Within r²SCAN+rVV10, the etch step (*Si)2(*SiH)Si(NH2) + HF(g) → (*Si)2SiF(NH2) + *SiH2 (HF breaking the Si-Si dimer bond) on Si(100)-(2×1) surface with one NH2 and one H per dimer (all NH2 on the same side of the dimer row) (simulation box with 1.18 nm² in-plane area) is found to have a length of the new Si-F bond in the product of 1.62 Å and a length of the new Si-H bond in the product of 1.48 Å.
The etch step (*O)3SiH + HF(g) + H2O(g) → (*O)2SiHF + *OH + H2O(g) (HF breaking the Si-O back bond, with H2O as the proton's relay) on α-cristobalite SiO2 cut along the (101) plane and hydroxylated to 4.9 Q³ Si–OH groups per nm² (simulation box with 1.63 nm² in-plane area) was studied in r²SCAN+rVV10, where its length of the new Si-F bond in the product equals 1.59 Å and its length of the new O-H bond in the product equals 0.96 Å.